r2SCAN+rVV10 predicts that Li₃BiMg₂O₆ (space group C2/m) has a G of 67 GPa and an elastic modulus of 167 GPa. r2SCAN+rVV10 gives CsAsSeS5 (space group P21/m) an average volume per atom of 29 Å3/atom. r2SCAN, with faces that a learned potential relaxed and DFT didn't gives Ca₂NdAg₂ (space group P4/mbm) (face: (0 0 1)) an energy of formation of a 5 nm nanocrystal based on surface slabs optimised with an ML potential instead of DFT of -0.036 eV per atom. r2SCAN+rVV10 predicts that Lu₅Bi₃S₁₂ (space group P2₁/m) has a mode-averaged longitudinal polar-optical phonon energy of 30 meV. r2SCAN+rVV10 gives AlSF₇ (space group P-1) an average volume per atom of 13 Å3/atom. r2SCAN meta-GGA gives Fe6Ru7Ga (space group R-3) an average volume per atom of 13 Å3/atom. band alignment (HSE06, as a correction to r2SCAN+rVV10) predicts that the (111) surface of Li6MgTe4 (space group Fd-3m) has a barrier height min(Φ_e, Φ_h) from InP at the HSE06 level of -0.46 eV, an E_v(InP) − E_v (HSE06, lowest-energy facet) of -0.46 eV and a ΔE_c relative to InP (HSE06, most stable surface) of 2.33 eV. r2SCAN meta-GGA predicts that Cu in dilute solid solution in VW₄ (space group I4/mmm) has a dilute heat of solution of Cu of 1.71 eV, an enthalpy of solution of Cu at saturation of 1.71 eV, a Cu impurity relaxation volume Ω_rel of -2.5 Å^3 and a ΔH_sol(saturation) − ΔH_sol(elemental reference) of 0.00 eV. r2SCAN meta-GGA gives the (001) Ta₂Si₃As surface (space group Pmma) (remark: on (001), next to Si) a r2SCAN final-state (FS) energy of H₂ split into neighbouring adsorbates of -0.98 eV. r2SCAN meta-GGA predicts that ScZrMnAl₃ (space group P-3m1) has a mean formation energy of a set of vacancies of 2.15 eV. r2SCAN meta-GGA gives ScHf₂TaC₄ (space group R-3m) (remark: the magnetic order is undecided) a total magnetic moment per atom of 0.0 Bohr magnetons per atom. r2SCAN meta-GGA gives sodium disilicate (space group I4cm) a theoretical E_g of 4.6 eV. r2SCAN meta-GGA gives the (110) ScCuSn surface (space group F-43m) a surface energy of 1.6 J/m². r2SCAN meta-GGA gives the (102) surface of TiB (space group Pnma) a surface energy of 3.0 J/m². DFT (PBEsol) predicts that Ba₂Os₂Cu₄P₅ (space group I4/mmm) has an average volume per atom of 18 Å3/atom. r2SCAN meta-GGA gives the (10-10) Fe₂Rh₃Al surface (space group P-3m1) a surface energy of 2.3 J/m². DFT (PBEsol) gives CoNiGaGe₂ (space group P3m1) a G of 53 GPa and an elastic modulus of 143 GPa. r2SCAN meta-GGA predicts that iridium monoboride (space group P6₃/mmc) has a total magnetic moment per atom of 0.0 Bohr magnetons per atom. r2SCAN meta-GGA predicts that Ba₂Ta₄Nb₃O₈S₂ (space group I4/mmm) has a mass density of 8.37 g/cm^3, a signed distance to the hull of all other phases (positive above) of 24 meV atom⁻¹, an energy of cohesion of 6.80 eV per atom and a density of states at the Fermi level of 0.15 per eV per atom. r2SCAN+rVV10 predicts that BaSe3S4 (space group P-1) has a G of 11 GPa and an elastic modulus of 29 GPa. HSE06 hybrid DFT predicts that BaAcMgFeO₅ (space group P4mm) has a theoretical E_g of 3.4 eV. r2SCAN+rVV10 predicts that K₂CdTe₂ (space group Ibam) has a theoretical E_g of 2.3 eV. r2SCAN meta-GGA predicts that KBa7Ni9Ru3Zn4GeAs15 (space group Pmm2) has a signed distance to the hull of all other phases (positive above) of 33 meV atom⁻¹, an energy of cohesion of 3.93 eV per atom and a density of states at the Fermi level of 0.52 per eV per atom. r2SCAN meta-GGA gives the (001) zirconium(IV) nitride surface (space group Cmcm) (remark: may be polar) a surface energy of 1.7 J/m².